Computed values

* scheelite-type MoBaO4 (space group I4_1/a, No. 88), gap: HSE06, wavelength: 589, thickness: 500: r2SCAN+U with independent particles and HSE06's gap, at long wavelengths independent-particle refractive index in the long-wavelength limit 1.93, independent-particle birefringence Δn in the long-wavelength limit 0.029
* AlSr2O3F (space group P4/nmm, No. 129), gap: HSE06, wavelength: 589, thickness: 500: r2SCAN with independent particles and HSE06's gap, at long wavelengths independent-particle refractive index in the long-wavelength limit 1.73, independent-particle birefringence Δn in the long-wavelength limit 0.018
* xenotime YPO4, gap: HSE06, wavelength: 589, thickness: 500: r2SCAN with independent particles and HSE06's gap, at long wavelengths independent-particle refractive index in the long-wavelength limit 1.73, independent-particle birefringence Δn in the long-wavelength limit 0.073; vs expt.: refractive index = 1.72, size of the birefringence = 0.095 (xenotime, at 589 nm)
* orthorhombic HfCaO3, gap: HSE06, wavelength: 257, thickness: 500: r2SCAN with independent particles and HSE06's gap, at long wavelengths independent-particle refractive index in the long-wavelength limit 1.95, independent-particle birefringence Δn in the long-wavelength limit 0.015
* rutile GeO2, gap: G0W0, wavelength: 589, thickness: 500: r2SCAN with independent particles and G0W0's gap, at long wavelengths independent-particle refractive index in the long-wavelength limit 1.88, independent-particle birefringence Δn in the long-wavelength limit 0.074; vs expt.: refractive index = 2.05 (tetragonal, rutile); GeO2 (hexagonal, P3121): size of the birefringence = 0.04
* AlGaSb2 (space group R3m, No. 160), gap: own, wavelength: 589, thickness: 500: r2SCAN with independent particles and HSEsol's gap, at long wavelengths independent-particle refractive index in the long-wavelength limit 3.41, independent-particle birefringence Δn in the long-wavelength limit 0.020